formula	system	theory	remark	intensity-weighted ⟨ν̃_harm⟩ [cm^-1]	harmonic freq. (deuterated, H → D) [cm^-1]
α-cristobalite SiO2(101) with a single-silanol density of 4.9 nm⁻²	band of the skeletal bend at C bonded to three C and Hf (3 modes per cell) at the reacting site after the step O-H* + Hf(MeCp)2Me(OMe) → O-Hf(MeCp)2(OMe)* + CH4, 1.6 nm² per periodic cell	r2SCAN+rVV10	such values missed their lab check in r2SCAN+rVV10; the product may have lower forms	633	562